First-principles data

[PBEsol] w-AlN:Y with Y at 33.3% of cation sites, (0001) film, +1% epitaxial strain, one Al32Y16N48 SQS supercell (remark: not checked against measurements): cell parameter a = 3.384 angstrom, lattice constant c = 5.092 angstrom
[RPBE//rev-vdW-DF2] reaction Ti(CH3CH(CH3)OH)(CH3CH(CH3)O)(NH2)* → Ti(CH3CH(CH3)O)(NH2)* + CH3CH(CH3)OH* on N/Ti-terminated TiN(100): activation barrier relative to the adsorbed reactant = 0.43 eV
[PBE0-D3(BJ)//ωB97X-D3(BJ)] gas-phase dissociative ionization e⁻ + SiMe3(OEt) → SiMe3 + OEt⁺ (rearranged) + 2 e⁻ (remark: not checked against measurements): thermodynamic threshold (T = 0 K) = 11.12 eV
[rev-vdW-DF2] Si_Rh in Rh(111) (site depth 4.3 Å) (remark: this method missed its lab check on pure metals): reaction energy ΔE for host + Si(s) → Si-substituted host + Rh(s) = -1.13 eV
[HSE06] 6.25 cat.% Al + 6.25 cat.% Ga co-doped tetragonal Hf0.5Zr0.5O2 (P42/nmc) with compensating O vacancies on 3.12% of O sites, zero pressure, one Hf14Zr14Al2Ga2O62 SQS (remark: not checked against measurements; the tetragonal cell is distorted, and is tetragonal only on average): calculated bandgap (counting any defect levels) = 5.56 eV
[HSE06 on r²SCAN geometries] diamond-cubic Si (Fd-3m) with 3.12% of its atoms replaced by Te (1.5×10²¹ cm⁻³), neutral dopants in a periodic supercell, undoped r2SCAN lattice parameters, without SOC (remark: not checked against measurements): electron Fermi energy referenced to the conduction band edge = 0.560 eV
[r2SCAN] non-crystalline In–Ga–Zn oxide with [In]:[Ga]:[Zn] = 2:2:1, O atom (bonded to 2 In and 1 Ga at 1.82 to 2.11 Å), quenched structure 4, no defects (remark: such values missed their lab check; a learned potential made the glass): ¹⁷O NMR quadrupolar coupling parameter C_Q = 4.45 MHz, quadrupolar asymmetry parameter ηQ = 0.50
[harmonic transition-state theory on RPBE//rev-vdW-DF2] CC(O)CHC(CF3)O(a) → CHC(CF3)O(a) + CCO(a) on the ruthenium (0001) surface: log₁₀ of the forward rate constant kf (s⁻¹) at 200 °C = 11.8, log₁₀ of the forward rate constant kf (s⁻¹) at 300 °C = 12.2, log₁₀ of the forward rate constant kf (s⁻¹) at 400 °C = 12.5, log10 kb (s⁻¹ per site, unit coverages) at 300 °C = 2.3
[a mean-field microkinetic model on optB88-vdW//rev-vdW-DF2 (worse than guessing on published processes)] thermal atomic layer deposition of NiSi on the Ni/Si-terminated NiSi(111) surface with sequential pulses of cyclopentadienylnickel nitrosyl and SiH4, doses: 10 Pa for 2 s then 100 Pa for 10 s, with 5 s purges (remark: this model missed its lab check; the model has no sink for the precursor's carbon, so any that stays limits growth; saturation is unsure, as dense layers rebuild the surface; no growth of NiSi, with solid Si3N4 favoured; that may be false, as this functional puts deposition too far uphill): net areal density of Ni atoms added per cycle at 100 °C = 0.00 atoms/nm², net areal density of Si atoms added per cycle at 100 °C = 0.00 atoms/nm²
[r²SCAN with spin–orbit coupling] C15 Bi2K, geometry optimized at the r²SCAN level (remark: without dispersion, so weakly bound layers or chains may lie too far apart): Fermi velocity averaged over the Fermi surface = 9.35 ×10⁵ m/s
[PBEsol] hydroxylated m-HfO2(001) (7.6 μ-OH per nm²), band of the bend of OH bonded to two Hf (the 2nd highest in wavenumber of 3 such; one mode per cell) at the reacting site after the step O-H* + SiMe3(NMe2) → O-SiMe3* + HNMe2, supercell cross-section 1.1 nm² (remark: such values missed their lab check in r2SCAN+rVV10; the product may have lower forms): wave number (harmonic) = 1135 cm-1
[ωB97M-V//ωB97X-D3(BJ)] gas-phase dissociation 1,3-C4F6⁺ → C2F3⁺ + C2F3, parent molecule: hexafluoro-1,3-butadiene (remark: not checked against measurements; a ground state's spin is unsure): dissociation energy (T = 0 K) = 6.44 eV